second transition state in the aqueous cleavage of the Si-O bond of Si-OH at a corner of the cage Si4O6, whose other corners bear H (a cluster model of SiO2) by H3PO4, 3 further explicit waters, etchant at 1 mol/L, associative path; at this point: H transfer | ωB97M-V/SMD//B3LYP-D4 | Si(central)–O(leaving) Wiberg index 0.52 | IAO charge on the central Si atom 1.87 e | IAO charge q(O) of the leaving atom -0.76 e
second intermediate in the aqueous cleavage of the Si-O bond of Si(C3H7)(OH)2-OSiH3 (a cluster model of a low-k film or a silane's monolayer) by HF with H3O⁺, 3 further explicit waters, etchant at 1 mol/L, its parts already together, associative path; at this point: adduct | ωB97M-V/SMD//B3LYP-D4 | Si(central)–O(leaving) Wiberg index 0.28 | IAO charge on the central Si atom 1.82 e | IAO charge q(O) of the leaving atom -0.83 e | WBI(Si–F, new bond) 0.54
intermediate 1 in the scission of the Si-O bond of SiO2 (cluster model Si(OSiH3)3-OH) by NH3 in an aqueous medium, 3 further explicit waters, etchant at 1 mol/L, associative path; at this point: adduct | ωB97M-V/SMD//B3LYP-D4 | Si(central)–O(leaving) Wiberg index 0.76 | IAO charge on the central Si atom 1.84 e | IAO charge q(O) of the leaving atom -0.92 e | WBI(Si–N, new bond) 0.41
first intermediate in the aqueous cleavage of the Si-O bond of Si(OSiH3)3-OH (a cluster model of SiO2) by two HF, 3 further explicit waters, etchant at 1 mol/L, its parts already together, associative path; at this point: adduct | ωB97M-V/SMD//B3LYP-D4 | Si(central)–O(leaving) Wiberg index 0.68 | IAO charge on the central Si atom 1.90 e | IAO charge q(O) of the leaving atom -0.85 e | WBI(Si–F, new bond) 0.47